Simulation summary

[r²SCAN+rVV10] Ca₄RuIr₃Ga₂Si₂ (Fmm2) (remark: doubtful: it includes the strain energy of another functional's geometry): E_mix (ref. Ca₂Ir₂GaSi and Ca₂Ru₂GaSi, both P4mm) = -12.71 meV/atom